Computed values

Formula	Space group	Case	Functional	Result
tetragonal W$_{5}$Mo$_{4}$	#139	-1% isotropic strain within the (100) plane	EAM (force field)	lowest optical phonon at the zone centre (negative if imaginary) 113.9 cm⁻¹
orthorhombic PtSiGe	#31	-	r2SCAN	lowest optical phonon at the zone centre (negative if imaginary) 85.20 cm⁻¹
monoclinic Be$_{2}$Si$_{2}$P$_{3}$Sb	#5	-	PET-OMat-S (machine-learned potential)	lowest optical phonon at the zone centre (negative if imaginary) 134.0 cm⁻¹
rhombohedral Sb$_{2}$Se$_{2}$Te	#166	-	r²SCAN+D3(BJ)	lowest optical phonon at the zone centre (negative if imaginary) 52.70 cm⁻¹
orthorhombic perovskite YInO$_{3}$	-	+1.6% (010) biaxial strain, out-of-plane dimension fixed	r2SCAN	lowest optical phonon at the zone centre (negative if imaginary) -34.95 cm⁻¹; mean electronic relative permittivity 4.275; long-wavelength refractive index (mean over directions) 2.068
LiLu2RuO6	P21/c	-1.6% uniaxial strain along [010]	PET-OMat-S (machine-learned potential)	lowest optical phonon at the zone centre (negative if imaginary) 55.17 cm⁻¹
CdSnS3	Pnma	-	PBEsol	lowest optical phonon at the zone centre (negative if imaginary) -94.24 cm⁻¹
paraelectric BaAl$_{2}$O$_{4}$	-	[1$\bar{1}$00] axis strained uniaxially by +1.5%	HSE06	lowest optical phonon at the zone centre (negative if imaginary) 30.28 cm⁻¹
BaCdAu2Ga	I-4m2	-	PBEsol	lowest optical phonon at the zone centre (negative if imaginary) 43.11 cm⁻¹; resistivity from phonons at 300 K (in the basal plane) 26.48 μΩ cm; resistivity from phonons at 300 K (along c) 59.83 μΩ cm; electron-phonon coupling constant λ 0.644; electrons' mean free path at 300 K 4.882 nm
cubic He	#223	-	SevenNet-l3i5+D3(BJ) (machine-learned potential)	lowest optical phonon at the zone centre (negative if imaginary) 92.93 cm⁻¹
Pd3Cd2	I4/mmm	-	PET-OMat-S (machine-learned potential)	lowest optical phonon at the zone centre (negative if imaginary) 85.02 cm⁻¹
ScAsSe	I4/mmm	-	SOGGA11	lowest optical phonon at the zone centre (negative if imaginary) -116.2 cm⁻¹
monoclinic KH$_{2}$N	#11	-	AM05	lowest optical phonon at the zone centre (negative if imaginary) 78.44 cm⁻¹; mean electronic relative permittivity 2.676; long-wavelength refractive index (mean over directions) 1.636
cubic Rb$_{2}$AuBr	#225	using the Cs$_{2}$AuBr cell parameters	vdW-DF3-opt2	lowest optical phonon at the zone centre (negative if imaginary) 47.01 cm⁻¹
rhombohedral ordered Ba$_{0.5}$Sr$_{0.5}$F	#166	+1.5% isotropic strain within the (0001) plane	HSE06	lowest optical phonon at the zone centre (negative if imaginary) 72.42 cm⁻¹
rhombohedral Co$_{3}$Si$_{2}$	#166	using the Co$_{3}$Ge$_{2}$ cell parameters	r2SCAN	lowest optical phonon at the zone centre (negative if imaginary) 127.6 cm⁻¹
Ag2Zn	I4/mmm	+2.4% biaxial strain in the (100) plane	HSE06	lowest optical phonon at the zone centre (negative if imaginary) 76.73 cm⁻¹
Cu4Sb	I4/m	-	SOGGA	lowest optical phonon at the zone centre (negative if imaginary) 113.7 cm⁻¹
tetragonal MoPt$_{2}$	#139	-	rev-vdW-DF2	lowest optical phonon at the zone centre (negative if imaginary) 92.26 cm⁻¹
tetragonal Hf$_{5}$BN$_{4}$	#87	-	HSE06	lowest optical phonon at the zone centre (negative if imaginary) 126.6 cm⁻¹
BaSrTe2O8	R-3	-	MACE-MPA-0+D3(BJ) (machine-learned potential)	lowest optical phonon at the zone centre (negative if imaginary) -40.60 cm⁻¹
tetragonal ZnSc$_{2}$InN	#123	-	N12	lowest optical phonon at the zone centre (negative if imaginary) 54.09 cm⁻¹
δ-WN	P-6m2	+1.5% shear strain between [0001] and [1-100]	HSE06	lowest optical phonon at the zone centre (negative if imaginary) 470.4 cm⁻¹
In7P2As3Sb2	R3m	-	r2SCAN	lowest optical phonon at the zone centre (negative if imaginary) 23.59 cm⁻¹